Computed values

Ta5V5Ru2 [Pmmm], 1 + 1 superlattice by DFT (PBEsol) -> incompressibility 224 GPa
gamma'-MoC [P63/mmc] by DFT (PBEsol) -> volume 10.2 Å3/atom
FI2La, two-dimensional structure, bilayer, parallel stacking, I over I by PET-MAD-S 1.6+D3(BJ) (machine-learned potential) -> interlayer binding energy Eb of the two sheets 0.141 J/m²
BiCdHSr [P4/nmm] by M08-SO (remark: doubtful) -> real refractive index (589 nm) 2.987
aluminum antimonide (AlSb) [P4_2/mnm] by HSE06 hybrid DFT -> calculated density 3.995 g/cm³, ⟨dNN⟩ 2.659 Å, cell length a 7.520 Å, c-axis lattice parameter 4.373 Å, mean interatomic distance between antimony and its 4 nearest neighbouring atoms 2.675 Å; vs experimental value: AlSb (F-43m): density 4.18 g/cm³ (solid at its melting point)
AsCr4P [P4/mmm], superlattice period 1 + 1 by PBEsol+DMFT (remark: not the ground state) -> maximum PM-phase persistent d-shell moment 2.021 Bohr magnetons, maximum equal-time d-shell moment 2.734 Bohr magnetons
GeNiSi [P4/mmm], superlattice period 2 + 2 by HSE06 hybrid DFT -> volume 14.1 Å3/atom
GaHf2 [I4/mcm] by PET-MAD-S 1.6 (machine-learned potential) -> formation enthalpy -0.48 eV/atom
Ag2CdGaInZn [Pm], superlattice period 2 + 2 by r2SCAN meta-GGA (remark: doubtful: the k-mesh, or the interpolation on it, may be too coarse) -> cell length a 6.930 Å, cell length b 3.156 Å, c-axis lattice parameter 10.53 Å
SnPbBiSbO4Cl2 [Cm], 2 + 2 superlattice by r2SCAN meta-GGA -> mean interatomic distance between antimony and its 4 nearest neighbouring atoms 2.108 Å, mean interatomic distance between bismuth and its 4 nearest neighbouring atoms 2.263 Å
ZrSnGe2O8 [Cmmm], 2 + 2 superlattice by HSE06 hybrid DFT -> volume 10.8 Å3/atom
H2KO6RbS2 [P1], superlattice period 1 + 1 by DFT (PBEsol) -> volume 14.2 Å3/atom
Zn2SnGeAs4 [I-4], 1 + 1 superlattice by HSE12 (remark: doubtful: a label or description may not fit the structure that was computed) -> calculated band gap 1.14 eV
Fe2Mn2NbTa [Imm2], superlattice period 1 + 1 by v2-sregTM -> DOS within ~0.4 eV of EF 1.393 states/eV per atom
ZrSnS2Se2 [Cc] by DFT (PBEsol) -> cell length a 10.40 Å, cell length b 10.83 Å, c-axis lattice parameter 7.339 Å, calculated density 4.894 g/cm³, ⟨dNN⟩ 2.565 Å, lattice angle β of the conventional cell 134.8 °
CrPt2V [P4/mmm], superlattice period 3 + 3 by DFT (PBEsol) -> DOS within ~0.4 eV of EF 1.008 states/eV per atom, near-EF spin polarization 16.23 %, highest spin moment of any atom 0.816 Bohr magnetons